Formula	Symmetry	Case	Functional	Weight fraction released as N2 in the first step [%]
GeIn2N4Zn	Pmn2_1	species: N2, start: crystal	r2SCAN	6.6